DFT results

Compound, System, Method, Remark, Isotropic ¹⁷⁷Hf hyperfine coupling a [MHz], Axial ¹⁷⁷Hf hyperfine coupling b (A∥ = a + 2b) [MHz]
m-HfO2, "Br replacing O (Br(O)), charge 0, spin 1/2, on the O site with 3 Hf at a mean 2.08 Å, about C1 symmetry, nucleus: Hf with 7 O at 2.04 to 2.23 Å, 3.24 Å from the atom with the most spin", DD-PBE0 on HSE06 geometries, "hardly checked against measurements for such a metal; the orbital term is left out, and may be large; the isotropic part lacks core polarization", 7.48, -0.48